First-principles data

DFT-r2SCAN gives an O atom (neighbours Ga at 1.81 Å (which has 4 O), Ga at 1.89 Å (4 O), In at 2.19 Å (6 O); 2.63 Å from the defect) at an O vacancy (charge +1; the missing O was bonded to 2 Ga and 1 Zn; nearest metals Ga at 1.8 Å, Ga at 1.8 Å, Zn at 2.2 Å, Ga at 3.2 Å and In at 3.4 Å) in underdense amorphous InGaZnO₄ of density 5.24 g/cm³ (remark: a learned potential made the glass; this form is never the stable one in HSE06) a site-projected s spin magnetisation (PAW sphere) of 0.006 electrons and an α minus β p-electron population in the atom's PAW sphere of 0.050 electrons.